Crystal & Symmetry & Functional & Undoped conductivity over relaxation time (a, 900 K) [×10¹⁸ per Ω m s] & Undoped conductivity over relaxation time (c, 900 K) [×10¹⁸ per Ω m s] \\
\hline
Mg₂TeS & R3m & r²SCAN + spin-orbit coupling & 5.3e-05 & 3.9e-05 \\